## Fe2CoNi [Pmmm], (1 1 0)-oriented surface, d_slab = 4.1 Å
PBEsol results
work function: 4.7 eV

## TiNbO4 [Cmmm], (0 1 0)-oriented surface, d_slab = 6.8 Å
PBEsol results
work function: 4.1 eV

## HfN [P6_3/mmc], (10-10)-oriented surface, d_slab = 10.8 Å
rev-vdW-DF2 results
work function: 4.1 eV
measured: HfN (Fm-3m): work function 3.7 eV

## GaAl5As6 [C2/m], (1 0 0)-oriented surface, d_slab = 20.0 Å
PBE results
work function: 4.7 eV

## IrPtO4 [P-42_1m], (1 0 0)-oriented surface, d_slab = 9.1 Å
PBE results
work function: 6.7 eV

## alpha-ZrSi [Pnma], (100) surface, 10.4 Å film
PBEsol results
work function: 2.7 eV

## Ni3Sn [P6_3/mmc], (0001)-oriented surface, d_slab = 8.5 Å
PBE results
work function: 4.7 eV

## MoVS4 [Pmma], sheet, 2 layers
LDA results
work function: 6.1 eV

## GaAlO3, zinc replacing gallium (Zn_Ga) in a sheet, substitution level 1/7
AM05 results
remark: doubtful
work function: 8.4 eV

## TaS2, nanosheet
r²SCAN results
work function: 5.1 eV

## MgPb [Pmma], (1 0 0)-oriented surface, d_slab = 10.7 Å
r²SCAN results
work function: 3.7 eV

## GeC [R-3m], (11-20)-oriented surface, d_slab = 13.0 Å
PBEsol results
work function: 4.5 eV